DFT results

r2SCAN+rVV10 gives OsHCl6 (space group P-1) a net magnetization of 0.00 μB per atom. r2SCAN gives LaNi2Ge2 (space group P4/nmm) a real relative permittivity (n² − k²) at 633 nm of 0.62 and an imaginary part of the dielectric constant at a wavelength of 633 nm of 13.